Calculated properties

r2SCAN+rVV10 run on C6H8BKN4 (Cmc21) finished: second-order elastic constant C44 = 11.1 GPa, second-order elastic constant C55 = 3.4 GPa, second-order elastic constant C66 = 6.8 GPa
HSE06 hybrid DFT run on KTlPb2Br6 (R3) finished: calculated band gap = 3.3 eV
r2SCAN meta-GGA run on Ti6ZnGa2 (C2/m) finished: intensity reflection coefficient at 450 nm = 54 %, intensity reflection coefficient at 550 nm = 56 %, intensity reflection coefficient at 633 nm = 55 %, intensity reflection coefficient at 650 nm = 55 %
r2SCAN meta-GGA run on ZrCuP (P4/nmm) finished: Cu NQCC (absolute value) = 2.02 MHz, highest Cu NQR frequency = 1.01 MHz, principal EFG component V_zz at the P site = 3.30 ×10²¹ V/m², P-site field-gradient asymmetry parameter = 0.00